DFT results

At the HSE12 level, tetragonal PtZr4Si(101) (space group P4/mcc) (4.2 Å thick layer) shows a density of states within about 0.2 eV of the Fermi energy of 0.768 states/eV per atom.

At the HSE12s level, the (10-10) surface of Ti3Ni3Ge2Si (space group P-62m) (21.3 Å film) shows a density of states within about 0.2 eV of the Fermi energy of 0.423 states/eV per atom.

At the HSE06 level, hexagonal GaCuTi4N2(11-20) (space group P-6m2) (7.4 Å thick layer) shows a density of states within about 0.2 eV of the Fermi energy of 0.397 states/eV per atom.

According to HSE06, the (100) surface of YCoGe2 (space group Cmcm) (10.2 Å film) has a density of states within about 0.2 eV of the Fermi energy of 0.483 states/eV per atom.

At the r²SCAN level, the (110) surface of Co4Pt5Cu (space group P4/mmm) (7.6 Å film) shows a density of states within about 0.2 eV of the Fermi energy of 0.828 states/eV per atom, a DOS spin polarization near EF of -49.55 % and a highest spin magnetic moment among all atomic sites of 2.270 Bohr magnetons.

At the HSE06 level, cubic PdPtMgGe (space group F-43m) shows a density of states within about 0.2 eV of the Fermi energy of 0.355 states/eV per atom and a ⟨vF⟩ of 8.702 10⁵ m/s.

At the PBEsol level, MgSc2Zn (space group P4mm) shows a density of states within about 0.2 eV of the Fermi energy of 1.098 states/eV per atom, a ⟨vF⟩ of 2.838 10⁵ m/s, a Hill shear modulus of 37.10 GPa, an isotropic Young's modulus in the Voigt–Reuss–Hill (VRH) scheme of 91.77 GPa, a C11 of 94.16 GPa and a C12 of 32.04 GPa.

At the rVV10 level, cubic Pd2ZrMg (space group Fm-3m) shows a density of states within about 0.2 eV of the Fermi energy of 0.666 states/eV per atom and a ⟨vF⟩ of 4.985 10⁵ m/s.

According to HISS, a (101) thin film of Cu3AgPd2 (approximately 8 Å thick, {310} in cubic notation, with lithium replacing the outermost copper) has a density of states within about 0.2 eV of the Fermi energy of 0.208 states/eV per atom.

According to r²SCAN+SOC, tetragonal Zr4GeSi(101) (space group P4/mcc) (6.2 Å thick layer) has a density of states within about 0.2 eV of the Fermi energy of 0.877 states/eV per atom.

According to r²SCAN, monoclinic AuSc4Se3(010) (space group P2/c) (7.7 Å thick layer) has a density of states within about 0.2 eV of the Fermi energy of 0.994 states/eV per atom.

At the vdW-DF-cx level, a 2D slab of rhombohedral VTi3Te8 (space group R-3m) (N = 2 layers) shows a density of states within about 0.2 eV of the Fermi energy of 0.609 states/eV per atom, a DOS spin polarization near EF of 44.71 % and a highest spin magnetic moment among all atomic sites of 1.532 Bohr magnetons.

According to PBEsol, the (100) surface of In4SbSe3 (space group I4/mmm) (8.8 Å film) has a density of states within about 0.2 eV of the Fermi energy of 0.343 states/eV per atom.

According to PBEsol, tetragonal Ga2Co3V(110) (space group P4/mmm) (3.8 Å thick layer) has a density of states within about 0.2 eV of the Fermi energy of 1.224 states/eV per atom, a DOS spin polarization near EF of -31.86 % and a highest spin magnetic moment among all atomic sites of 1.277 Bohr magnetons.

According to r²SCAN, triclinic In2Pd8La(010) (space group P-1) (12.3 Å thick layer) has a density of states within about 0.2 eV of the Fermi energy of 0.388 states/eV per atom.

According to PBEsol+SOC, orthorhombic cobalt monoboride(110) (space group Pnma) (3.9 Å thick layer) has a density of states within about 0.2 eV of the Fermi energy of 0.795 states/eV per atom, a highest spin magnetic moment among all atomic sites of 0.645 Bohr magnetons and a maximum magnitude of the site-projected orbital moment of 0.056 Bohr magnetons.

At the r²SCAN level, tetragonal GaAuSr4 (space group P4/mmm) shows a density of states within about 0.2 eV of the Fermi energy of 0.875 states/eV per atom.

At the optPBE-vdW level, cubic Zn2Zr3O(001) (space group P4_132) (7.2 Å thick layer) shows a density of states within about 0.2 eV of the Fermi energy of 0.821 states/eV per atom.

At the HSE06 level, orthorhombic CuPd2Pt(110) (space group Cmcm) (10.8 Å thick layer) (remark: doubtful) shows a density of states within about 0.2 eV of the Fermi energy of 0.757 states/eV per atom.

At the mBEEF level, cubic AlPtFeHf(110) (space group F-43m) (10.9 Å thick layer) shows a density of states within about 0.2 eV of the Fermi energy of 0.598 states/eV per atom, a DOS spin polarization near EF of -11.38 % and a highest spin magnetic moment among all atomic sites of 2.595 Bohr magnetons.

At the rev-vdW-DF2 level, tetragonal AlZnPd2Sr(100) (space group I-4m2) (6.3 Å thick layer) shows a density of states within about 0.2 eV of the Fermi energy of 0.504 states/eV per atom.

According to HSE06, monoclinic Zn4Ag(001) (space group C2/m) (11.0 Å thick layer) has a density of states within about 0.2 eV of the Fermi energy of 0.207 states/eV per atom.

At the r²SCAN level, In3PSb2 (space group P-3m1) (remark: doubtful) shows a density of states within about 0.2 eV of the Fermi energy of 0.436 states/eV per atom.

According to r²SCAN, trigonal Nb6CN2(10-10) (space group P-31m) (4.6 Å thick layer) has a density of states within about 0.2 eV of the Fermi energy of 0.661 states/eV per atom.